First-principles data

Task: estimate the r²SCAN result for Ca2CdO3 (Immm).
Answer: cell volume per atom 13 Å^3/atom

Task: estimate the HSE result for ZnGeIn2O5 (P3m1) (remark: doubtful).
Answer: hole conductivity effective mass (directional harmonic mean) 1.702 m₀

Q: What does revTPSS give for Sc4BSb2 (I4/mmm, #139)?
A: The electronic density of states near the Fermi level (within about 0.2 eV) is 0.691 states/eV per atom.

Q: What does r2SCAN0 give for C7H8Cl2O4 (C2, #5)?
A: The computed VBM–CBM gap is 6.4 eV.

Task: estimate the PET-OMat-S (machine-learned potential) result for PbCd4S5 (R3m, #160) (remark: without LO-TO splitting).
Answer: highest-frequency Γ mode without LO–TO splitting 285 cm-1

Task: estimate the TM result for Ti3WRu3Co (P4mm, #99).
Answer: electronic density of states near the Fermi level (within about 0.2 eV) 0.441 states/eV per atom, spin polarization near E_F 4.23 % and maximum spin magnetic moment on a single atom 1.500 μ_B

Q: What does HSE give for CaPb2Te3 (Immm, #71) (uniaxially strained by -0.5% along [010])?
A: The computed VBM–CBM gap is 1.7 eV.

Q: What does GGA-PBEsol give for Mo4Co3Cu3 (P3m1)?
A: The computed VBM–CBM gap is 0.0 eV.

Task: estimate the GGA-PBEsol result for Mo3As (Pm-3n, #223) (using the Cr3As cell parameters).
Answer: computed VBM–CBM gap 0.0 eV

Q: What does r²SCAN give for Cs2PbTe2 (Ibam, #72) (-1.2% equibiaxial strain in (001)) (remark: doubtful)?
A: The hole conductivity effective mass (directional harmonic mean) is 1.016 m₀.

Q: What does DD-r2SCANH give for KAlTe2 (Cccm, #66)?
A: The computed VBM–CBM gap is 2.9 eV.

Task: estimate the GGA-PBEsol result for MnPt7 (Cmmm, #65) (+0.75% equibiaxial strain in (001)).
Answer: cell volume per atom 15 Å^3/atom

Q: What does LDA give for PbCa3O4 (Pm-3m, #221)?
A: The hole conductivity effective mass (directional harmonic mean) is 0.118 m₀.

Q: What does PET-OMAD-S+D3(BJ) (machine-learned potential) give for Ge2H4O2SSe (Pc, #7) (4 GPa)?
A: The cell volume per atom is 12 Å^3/atom.

Task: estimate the GGA-PBEsol result for Na2MgHgF6 (R3) (R3 order with 46% unlike pairs).
Answer: total energy with respect to the R3 configuration with 100% unlike-atom pairs 12.71 meV/atom

Q: What does r²SCAN give for lanthanum stannate pyrochlore (uniaxially strained by +3% along [110])?
A: The E_strain is 8.157 meV/atom and the uniaxial stress σ (positive in tension) is 6.299 GPa.